Simulation summary

formula	system	method	remark	result
monoclinic HfO2(001)/amorphous SiO2 stack	model's 62 O atoms bonded to two Si in the amorphous SiO2 in a stack	PBEsol on HSE06 geometries	atoms' shifts narrowly missed their lab check; one small model of the interface; includes this model's interface dipole	mean initial-state O 1s binding-energy shift (relative to the mean line inside the monoclinic HfO2) 0.11 eV; lowest initial-state O 1s binding-energy shift (relative to the mean line inside the monoclinic HfO2) -0.33 eV; highest initial-state O 1s binding-energy shift (relative to the mean line inside the monoclinic HfO2) 0.75 eV
amorphous InZnO_x (In/Zn = 5/1)	13 O atoms (those within 4 Å of the defect) at an O vacancy holding one H (charge +1; as H on metal; the missing O was bonded to 4 In; nearest metals In at 2.0 Å, In at 2.2 Å, In at 2.8 Å, In at 3.0 Å and In at 3.6 Å)	DFT-r2SCAN	not checked against measurements; a learned potential made the glass; without the cell's charged background, about 0.2 eV higher per unit of positive charge	average defect-induced change in the initial-state O 1s binding energy of the same atoms 0.03 eV
amorphous InGaZnO4 with a low mass density of 5.24 g cm⁻³	9 non-hydroxyl O atoms (those within 4 Å of the defect) at interstitial H (charge +1; as a hydroxyl; nearest metals Ga at 2.3 Å, Zn at 2.5 Å, In at 2.6 Å, Ga at 2.8 Å and Zn at 3.4 Å)	DFT-r2SCAN	not checked against measurements; a learned potential made the glass; includes a lasting rearrangement of the glass; without the cell's charged background, about 0.2 eV higher per unit of positive charge	average defect-induced change in the initial-state O 1s binding energy of the same atoms 0.15 eV
amorphous In-Ga-Zn oxide (In:Ga:Zn = 2:1:1)	19 O atoms (those within 4 Å of the defect) at an O vacancy holding two H (charge 0; as two H on metals; the missing O was bonded to 4 In; nearest metals In at 1.9 Å, In at 2.4 Å, In at 2.6 Å, In at 3.5 Å and In at 3.6 Å)	DFT-r2SCAN	not checked against measurements; a learned potential made the glass; includes a lasting rearrangement of the glass	average defect-induced change in the initial-state O 1s binding energy of the same atoms 0.16 eV
amorphous InGaO_x (In/Ga = 1/5)	11 O atoms (those within 4 Å of the defect) at an O vacancy (charge +2; the missing O was bonded to 3 Ga; nearest metals Ga at 2.0 Å, Ga at 2.2 Å, Ga at 2.3 Å, Ga at 3.2 Å and Ga at 3.9 Å)	DFT-r2SCAN	not checked against measurements; a learned potential made the glass; without the cell's charged background, about 0.2 eV higher per unit of positive charge	average defect-induced change in the initial-state O 1s binding energy of the same atoms 0.37 eV
amorphous Ga-Zn oxide (Ga:Zn = 1:5)	12 non-hydroxyl O atoms (those within 4 Å of the defect) at interstitial H (charge +1; as a hydroxyl; nearest metals Zn at 2.4 Å, Zn at 2.6 Å, Zn at 2.6 Å, Zn at 3.0 Å and Ga at 3.0 Å)	DFT-r2SCAN	not checked against measurements; a learned potential made the glass; without the cell's charged background, about 0.2 eV higher per unit of positive charge	average defect-induced change in the initial-state O 1s binding energy of the same atoms 0.16 eV
amorphous In-Ga-Zn oxide (In:Ga:Zn = 1:3:2)	11 O atoms (those within 4 Å of the defect) at an O vacancy (charge +2; the missing O was bonded to 2 In and 2 Zn; nearest metals In at 2.0 Å, In at 2.2 Å, Zn at 2.7 Å, Zn at 3.2 Å and Zn at 3.7 Å)	DFT-r2SCAN	not checked against measurements; a learned potential made the glass; without the cell's charged background, about 0.2 eV higher per unit of positive charge	average defect-induced change in the initial-state O 1s binding energy of the same atoms 0.08 eV
amorphous oxide with a metal composition of In:Ga:Zn = 2:1:3	17 non-hydroxyl O atoms (those within 4 Å of the defect) at an O vacancy holding two H (charge +2; as one H on metal and a hydroxyl; the missing O was bonded to 1 In and 2 Zn; nearest metals Zn at 1.9 Å, In at 2.2 Å, Zn at 2.4 Å, In at 3.1 Å and Zn at 3.6 Å)	DFT-r2SCAN	not checked against measurements; a learned potential made the glass; without the cell's charged background, about 0.2 eV higher per unit of positive charge	average defect-induced change in the initial-state O 1s binding energy of the same atoms 0.29 eV
amorphous oxide with a metal composition of In:Ga:Zn = 3:1:2	11 non-hydroxyl O atoms (those within 4 Å of the defect) at interstitial H (charge -1; as a hydroxyl; nearest metals Ga at 2.4 Å, In at 2.6 Å, Zn at 2.7 Å, In at 2.7 Å and In at 2.9 Å)	DFT-r2SCAN	not checked against measurements; a learned potential made the glass; metals trap two of the electrons, and in HSE06 such forms are almost never as stable as charge +1; includes a lasting rearrangement of the glass; without the cell's charged background, about 0.2 eV higher per unit of positive charge	average defect-induced change in the initial-state O 1s binding energy of the same atoms 0.03 eV
amorphous SiO2 on an amorphous InGaZnO4 substrate (structural model 2)	model's 5 O atoms bonded to two In, one Ga and one Zn in the amorphous InGaZnO4 in a stack	PBEsol on HSE06 geometries	atoms' shifts narrowly missed their lab check; one small model of the interface	average O 1s binding-energy shift in the initial-state approximation, referenced to the mean of the oxygen atoms inside the amorphous InGaZnO4 0.11 eV; lowest initial-state contribution to the oxygen 1s chemical shift from the mean peak position inside the amorphous InGaZnO4 -0.31 eV; O 1s ΔBE_max (initial state, vs. a-InGaZnO4 interior mean) 0.41 eV
amorphous In-Ga oxide (In:Ga = 2:1)	12 O atoms (those within 4 Å of the defect) at an O vacancy holding one H (charge +1; as H on metal; the missing O was bonded to 2 In and 1 Ga; nearest metals In at 1.9 Å, In at 2.1 Å, Ga at 2.6 Å, Ga at 3.1 Å and Ga at 3.3 Å)	DFT-r2SCAN	not checked against measurements; a learned potential made the glass; without the cell's charged background, about 0.2 eV higher per unit of positive charge	average defect-induced change in the initial-state O 1s binding energy of the same atoms -0.10 eV
amorphous oxide with a metal composition of In:Ga:Zn = 3:1:1	12 O atoms (those within 4 Å of the defect) at an O vacancy (charge +2; the missing O was bonded to 2 In and 1 Ga; nearest metals Ga at 1.9 Å, In at 2.2 Å, In at 2.2 Å, In at 3.4 Å and In at 3.8 Å)	DFT-r2SCAN	not checked against measurements; a learned potential made the glass; includes a lasting rearrangement of the glass; without the cell's charged background, about 0.2 eV higher per unit of positive charge	average defect-induced change in the initial-state O 1s binding energy of the same atoms 0.19 eV
amorphous oxide with a metal composition of In:Ga:Zn = 5:1:3	11 non-hydroxyl O atoms (those within 4 Å of the defect) at interstitial H (charge +1; as a hydroxyl; nearest metals Zn at 2.2 Å, Ga at 2.5 Å, In at 2.7 Å, In at 2.7 Å and In at 2.7 Å)	DFT-r2SCAN	not checked against measurements; a learned potential made the glass; the structure isn't a minimum in HSE06; without the cell's charged background, about 0.2 eV higher per unit of positive charge	average defect-induced change in the initial-state O 1s binding energy of the same atoms 0.14 eV
a-HfO2 on monolayer MoS2	model's 5 O atoms bonded to two Hf and one H in the amorphous HfO2 in a stack	PBEsol on HSE06+D3(BJ) geometries	atoms' shifts narrowly missed their lab check; one small model of the interface	average O 1s binding-energy shift in the initial-state approximation, referenced to the mean of the oxygen atoms inside the amorphous HfO2 0.61 eV; lowest initial-state contribution to the oxygen 1s chemical shift from the mean peak position inside the amorphous HfO2 0.39 eV; O 1s ΔBE_max (initial state, vs. a-HfO2 interior mean) 0.79 eV
amorphous GaZnO_x (Ga/Zn = 1/1)	12 O atoms (those within 4 Å of the defect) at an O vacancy (charge 0; the missing O was bonded to 1 Ga and 2 Zn; nearest metals Ga at 1.4 Å, Zn at 1.6 Å, Zn at 2.2 Å, Ga at 3.1 Å and Ga at 3.5 Å)	DFT-r2SCAN	not checked against measurements; a learned potential made the glass	average defect-induced change in the initial-state O 1s binding energy of the same atoms -0.12 eV
amorphous oxide with a metal composition of In:Ga:Zn = 1:1:4	11 non-hydroxyl O atoms (those within 4 Å of the defect) at interstitial H (charge +1; as a hydroxyl; nearest metals Zn at 2.4 Å, Ga at 2.5 Å, Zn at 2.7 Å, Zn at 2.7 Å and Zn at 2.7 Å)	DFT-r2SCAN	not checked against measurements; a learned potential made the glass; includes a lasting rearrangement of the glass; without the cell's charged background, about 0.2 eV higher per unit of positive charge	average defect-induced change in the initial-state O 1s binding energy of the same atoms 0.04 eV